First-principles data

With TM, we obtain for HgAg2SiSe2Te2 in Cm (Cm ordering, 58% unlike pairs) (remark: doubtful: it includes the strain energy of another functional's geometry) a ΔE relative to the Fmm2 configuration of -5.471 meV atom⁻¹.
Calculations on Hg3PbS2Se2 in Pmm2 (ordered Amm2 structure) with TPSS (remark: doubtful: it includes the strain energy of another functional's geometry) yield a ΔE relative to the Fmm2 configuration of 7.727 meV atom⁻¹.
Calculations on Ga2In2Te3S in Cm with PET-OMAD-S (machine-learned potential) (remark: doubtful: the cells may differ in a second way, such as a distortion that only some of them made, so their differences needn't come from the stated change) yield a ΔE relative to the Fmm2 configuration of -0.736 meV atom⁻¹.
With HSE06, we obtain for Na4C4P3N in Pmm2 a ΔE relative to the Fmm2 configuration of -9.653 meV atom⁻¹.
With HSE06+D3(BJ), we obtain for Hf4Ni4BiSb3 in Pmm2 (remark: doubtful: it includes the strain energy of another functional's geometry) a ΔE relative to the Fmm2 configuration of -0.241 meV atom⁻¹.
Calculations on ZrAg3Se4 in Pmm2 with HSE06 (remark: doubtful: it includes the strain energy of another functional's geometry) yield a ΔE relative to the Fmm2 configuration of 31.68 meV atom⁻¹.
With optPBE-vdW, we obtain for Cu2ZnTiS2Se2 in Ama2 (remark: doubtful: it includes the strain energy of another functional's geometry) a ΔE relative to the Fmm2 configuration of 67.42 meV atom⁻¹.
With sX-LDA, we obtain for CdAg2SiSe2Te2 in Cm (remark: doubtful: it includes the strain energy of another functional's geometry) a ΔE relative to the Fmm2 configuration of -4.271 meV atom⁻¹.
Calculations on Ti2Zr2Si3GeTe4 in Pm with HSE06 (remark: doubtful: it includes the strain energy of another functional's geometry) yield a ΔE relative to the Fmm2 configuration of 5.155 meV atom⁻¹.
Calculations on Al2SnGeP4 in Amm2 (Amm2 ordering, 0% unlike pairs) with OFR2 (remark: doubtful: it includes the strain energy of another functional's geometry) yield a ΔE relative to the Fmm2 configuration of 2.881 meV atom⁻¹.
Calculations on AlAuAg in Cmcm with PET-OMat-S (machine-learned potential) yield a ΔE relative to the Fmm2 configuration of -16.07 meV atom⁻¹.
With PBEsol, we obtain for TaRbCs2S2Se2 in P2 a ΔE relative to the Fmm2 configuration of -2.229 meV atom⁻¹.
With PBEsol, we obtain for Al3Mn3SiGe2 in Aem2 a ΔE relative to the Fmm2 configuration of -2.041 meV atom⁻¹.
Calculations on Zr4N4AtI3 in P-1 with HSE06+D3(BJ) (remark: doubtful: it includes the strain energy of another functional's geometry) yield a ΔE relative to the Fmm2 configuration of 0.259 meV atom⁻¹.
With LDA, we obtain for SnCs2BrCl3I2 in Cm (remark: doubtful: it includes the strain energy of another functional's geometry) a ΔE relative to the Fmm2 configuration of 5.927 meV atom⁻¹.
Calculations on AlIn3P2Sb2 in Cm with PBEsol yield a ΔE relative to the Fmm2 configuration of -23.00 meV atom⁻¹.